Computed values

Compound	Symmetry	Theory	Result
delta-germanium disulfide	I4<sub>1</sub>/acd	r2SCAN+rVV10	√⟨u²⟩ per Cartesian component for Ge at 298 K 0.110 angstrom; √⟨u²⟩ per Cartesian component for S at 298 K 0.130 angstrom
CsCl-type RuHf	-	r²SCAN	√⟨u²⟩ per Cartesian component for Hf at 298 K 0.057 angstrom; √⟨u²⟩ per Cartesian component for Ru at 298 K 0.055 angstrom
GdLiCl<sub>4</sub>	I4<sub>1</sub>/a	r²SCAN	√⟨u²⟩ per Cartesian component for Li at 298 K 0.155 angstrom; √⟨u²⟩ per Cartesian component for Gd at 298 K 0.108 angstrom; √⟨u²⟩ per Cartesian component for Cl at 298 K 0.135 angstrom
TbCr4Al8	I4/mmm	r²SCAN	√⟨u²⟩ per Cartesian component for Tb at 298 K 0.074 angstrom; √⟨u²⟩ per Cartesian component for Cr at 298 K 0.067 angstrom; √⟨u²⟩ per Cartesian component for Al at 298 K 0.079 angstrom
Y<sub>2</sub>Te<sub>3</sub> (yttrium(III) telluride)	Fddd	r2SCAN+rVV10	√⟨u²⟩ per Cartesian component for Y at 298 K 0.103 angstrom; √⟨u²⟩ per Cartesian component for Te at 298 K 0.104 angstrom
Co<sub>2</sub>ZnF<sub>6</sub>	P-31m	r2SCAN+U	√⟨u²⟩ per Cartesian component for Zn at 298 K 0.081 angstrom; √⟨u²⟩ per Cartesian component for Co at 298 K 0.084 angstrom; √⟨u²⟩ per Cartesian component for F at 298 K 0.099 angstrom
Sr<sub>6</sub>YScB<sub>6</sub>O<sub>18</sub>	R-3	r²SCAN	√⟨u²⟩ per Cartesian component for Sr at 298 K 0.087 angstrom; √⟨u²⟩ per Cartesian component for Y at 298 K 0.073 angstrom; √⟨u²⟩ per Cartesian component for Sc at 298 K 0.070 angstrom; √⟨u²⟩ per Cartesian component for B at 298 K 0.078 angstrom; √⟨u²⟩ per Cartesian component for O at 298 K 0.096 angstrom
GaNaK<sub>2</sub>As<sub>2</sub>	Ibam	r2SCAN+rVV10	√⟨u²⟩ per Cartesian component for K at 298 K 0.152 angstrom; √⟨u²⟩ per Cartesian component for Na at 298 K 0.134 angstrom; √⟨u²⟩ per Cartesian component for Ga at 298 K 0.107 angstrom; √⟨u²⟩ per Cartesian component for As at 298 K 0.111 angstrom